{"formula": "bare Mo(110)", "case": "Cr atom (bonded to 6 C) of intact adsorbed Cr(CO)6, coverage 0.89 per nm²", "xc": "PBEsol ΔSCF on r2SCAN+rVV10 geometries", "remark": "not checked against measurements; less sure for a transition metal in a compound", "E_B(Cr 2p3/2) + Φ(adsorbate-free surface) − E_B(Cr 2p3/2 of Cr bonded to 6 C in gas-phase Cr(CO)₆) [eV]": -2.59}
{"formula": "bare NiSi(010), in the setting Pnma, whose b is the shortest axis", "case": "Cr atom (bonded to 6 C) of intact adsorbed Cr(CO)6, coverage 0.89 per nm²", "xc": "RPBE ΔSCF on r2SCAN+rVV10 geometries", "remark": "not checked against measurements; the thin slab distorts; the surface is metastable, as it has a lower form; at best metastable, as a reacted form is lower; less sure for a transition metal in a compound", "E_B(Cr 2p3/2) + Φ(adsorbate-free surface) − E_B(Cr 2p3/2 of Cr bonded to 6 C in gas-phase Cr(CO)₆) [eV]": -2.55}